Ruddlesden-Popper Sr₅Ti₄O₁₃ with 2 Sr replaced by La and 2 Ti replaced by Al per 2 formula units, lowest in energy of the arrangements tried, relaxed to σ_ij = 0, P1̄ space group by r2SCAN+rVV10 (remark: not checked against measurements; its symmetry isn't settled) => mean bond distance around Al 1.908 angstrom, minimum first-shell bond length R_min of Al 1.881 angstrom, Al-site ECoN 6, maximum displacement d_max of Al from its ideal site 0.00 angstrom, maximum displacement d_max of O from its ideal site 0.16 angstrom